When Sn on Hf's site next to interstitial H in monoclinic HfO2 [P21/c] (charge -1) is calculated with r²SCAN (remark: such values missed their lab check), the initial-state O 1s BE shift vs. pristine bulk (one atom, 3.4 Å from defect center) is -0.32 eV, the initial-state O 1s ΔBE referenced to the defect-free host (1 atom, distance to defect center 3.6 Å, algebraic minimum over 2 nonequivalent sites at that distance) is -0.13 eV, the O 1s BE(defective) − BE(pristine), initial state only, single atom, higher-valued of 2 kinds of site at 3.6 Å from the defect centre is 0.07 eV, the initial-state O 1s BE shift vs. pristine bulk (one atom, 3.9 Å from defect center) is 0.03 eV and the initial-state O 1s BE shift vs. pristine bulk (one atom, 4.1 Å from defect center) is -0.36 eV.